* BaCaZr2O6 (P4/mmm): LAK (remark: doubtful: it includes the strain energy of another functional's geometry) E_f -3.5 eV/atom
* Ba2RuTaO6 (Fm-3m): LDA (remark: doubtful: it includes the strain energy of another functional's geometry) E_f -2.9 eV/atom